cubic tungstic oxide, +2.4% biaxial strain in the (001) plane, other dimensions held by DFT (PBEsol) => lowest zone-center optical phonon frequency (negative if imaginary) -365.4 cm⁻¹
cubic Ag2O [Pn-3m], +0.75% uniaxial strain along [110] by DFT (PBEsol) => lowest zone-center optical phonon frequency (negative if imaginary) 43.50 cm⁻¹
ordered Si0.5Ge0.5 [Pmma], -1.2% biaxial strain in the (100) plane by GFN1-xTB (tight binding) => lowest zone-center optical phonon frequency (negative if imaginary) 78.08 cm⁻¹
MoNbS4 [P-6m2], -1.2% biaxial strain in the (0001) plane by PBE+D3(BJ) => lowest zone-center optical phonon frequency (negative if imaginary) 31.40 cm⁻¹